DFT results

In2Ga3As5 [F222], Be substituting for Ga (site 1 of 2), 1 in 9 by PBEsol -> calculated gap between filled and empty levels 0.000 eV
InAl4Sb5 [P1], neutral Al vacancy (site 4 of 4), 30-atom cell by HSE06 (remark: doubtful: the step to a band edge, which was taken from another method's bands, may not hold here) -> calculated gap between filled and empty levels 0.000 eV
RuGe [Pm-3m, #221] by PBE0 -> calculated gap between filled and empty levels 0.000 eV
MoW2Si6 [C222, #21], substitutional niobium impurity at the tungsten site (Nb_{W}), 12.5% Nb by PBEsol -> calculated gap between filled and empty levels 0.000 eV
Bi4Se3Te3 [Cm], neutral Se-on-Bi antisite (site 1 of 4), 30-atom cell by r²SCAN+D3(BJ) -> calculated gap between filled and empty levels 0.000 eV
BiSb3Se3Te3 [Cm], neutral Sb-on-Se antisite (next to 3 Bi and 3 Sb), 30-atom cell by PBEsol+D3(BJ) -> calculated gap between filled and empty levels 0.000 eV
InGaAs2 [P-4m2], neutral In vacancy (site 1 of 2), 24-atom cell by PBEsol -> calculated gap between filled and empty levels 0.000 eV
ZnSnN2 [R3m], neutral Zn vacancy, 28-atom cell by LDA -> calculated gap between filled and empty levels 0.000 eV